NaPu2F6 (I4/mmm, no. 139) was studied in r²SCAN+U, where its largest sphere-integrated spin magnetic moment equals 4.81 μ_B. Mg2CoNiAs2 (Ibam, no. 72) was studied in DFT-r2SCAN, where its largest sphere-integrated spin magnetic moment equals 1.29 μ_B. Within DFT-r2SCAN, Ba2BiIr3O12 (C2/m) is found to have a largest sphere-integrated spin magnetic moment of 0.72 μ_B. Sr4Fe3IrSi4 (Pm, no. 6) was studied in r²SCAN+rVV10, where its largest sphere-integrated spin magnetic moment equals 2.45 μ_B. BaCr(AsO4)2 (C2/m) was studied in r²SCAN+U, where its largest sphere-integrated spin magnetic moment equals 1.73 μ_B. CsPuHBr6 (P1, no. 1) was studied in r²SCAN+U, where its largest sphere-integrated spin magnetic moment equals 4.00 μ_B. Within r²SCAN+rVV10, 2H-tantalum(IV) telluride (P63/mmc, no. 194) is found to have a largest sphere-integrated spin magnetic moment of 0.45 μ_B. CrRuRh2 (Pmm2) was studied in DFT-r2SCAN, where its largest sphere-integrated spin magnetic moment equals 2.62 μ_B.